First-principles data

* W2Pt5Cu2 in I4/mmm, #139: r2SCAN net spin moment 0.00 μB per atom
* LiMgSbO4 in I-4, #82: r2SCAN net spin moment 0.00 μB per atom
* Pb31TeSe32 in P1, #1: HSEsol net spin moment 0.00 μB per atom
* BaHf(BO3)2 in R-3c, #167: r2SCAN net spin moment 0.00 μB per atom
* lead nickelate in P63/mmc, #194: r2SCAN+U net spin moment 0.00 μB per atom
* Ga32BiAs8P23 in P-42m: r2SCANh net spin moment 0.00 μB per atom
* WTc3C2 in P-6m2, #187: r2SCAN net spin moment 0.00 μB per atom
* Y6Hf7P14 in R-3, #148: r2SCAN net spin moment 0.00 μB per atom